Within optB88-vdW//rev-vdW-DF2, Ru(MeCp)2 adsorbed on Ru(0001) precovered with 7.5 NH per nm² (supercell area of 1.59 nm²) (remark: the same calculation in rev-vdW-DF2 missed its lab check on clean surfaces; the layer has a lower arrangement that the search missed; it binds differently on the clean surface) is found to have a change in adsorption energy from the clean surface (positive if weaker) of 0.13 eV.

Within RPBE//rev-vdW-DF2, MoOCl₃ on the (110) surface of molybdenum precovered with 8.0 chlorine atoms per nm² (supercell area of 1.12 nm²) (remark: the same calculation in rev-vdW-DF2 missed its lab check on clean surfaces; the layer rearranges into a higher form than its reference, and a lower one may exist; an adsorbed state may be short-lived; it may split as it lands) is found to have a change in adsorption energy from the clean surface (positive if weaker) of 5.02 eV.

Ir(C2H4)2Cp adsorbed on Ir(111) precovered with 1.9 (Cp) per nm² (supercell area of 1.61 nm²) was studied in rev-vdW-DF2 (remark: this method missed its lab check on clean surfaces; the layer has a lower arrangement that the search missed; it binds differently on the clean surface), where its change in adsorption energy from the clean surface (positive if weaker) equals 0.07 eV.

a SiH₃Cl adsorbate on Si-terminated NbSi₂(101̄2) bearing 9.1 Cl atoms nm⁻² (supercell area of 1.53 nm²) was studied in optB88-vdW//rev-vdW-DF2 (remark: the same calculation in rev-vdW-DF2 missed its lab check on clean surfaces; the surface itself rearranges; the layer rearranges into a lower form than its reference; an adsorbed state may be short-lived; the layer has a lower arrangement that the search missed; the search may have missed a lower arrangement of the layer; may include a further rebuilding of the surface; it binds differently on the clean surface), where its change in adsorption energy from the clean surface (positive if weaker) equals 0.46 eV.